Formula & Case & Theory & Remark & Energy of interstitial C above the most favourable C configuration there [eV] \\
\hline
C diffusion along the coincidence interface between Cu (111) and Ti (0001) & 4:3 lattice match, 30° rotation, strains of -0.6% and -0.6% in Ti & r2SCAN meta-GGA & this method missed its lab check; an idealized interface; the defect probably lies lower away from the interface & 0.00 \\